Calculated properties

| Compound | System | Method | Remark | Static sublimation energy (no vibrations) [kJ/mol] | Sublimation enthalpy at 298 K (estimated as the static energy minus 2RT) [kJ/mol] |
|---|---|---|---|---|---|
| solid Cu(C14H20O2)2 (C14H20O2 has SMILES CC(C)(C)C1=CC=C(C(C)(C)C)C(=O)C1=O) | P21/c phase, molecular solid, 2 formula units in each primitive cell | r2SCAN+rVV10//rev-vdW-DF2 | the same calculation in rev-vdW-DF2 missed its lab check on differences between like compounds | 173.9 | 169.0 |
| solid Sc(C12H22NO2)3 (C12H22NO2 has SMILES CCC(C=C([O-])C(C)(C)C)=NCCOC) | molecular solid, P21/c, 4 f.u. per primitive cell, assumed isostructural with the erbium analogue | r2SCAN+rVV10//rev-vdW-DF2 | the same calculation in rev-vdW-DF2 missed its lab check on differences between like compounds | 198.4 | 193.4 |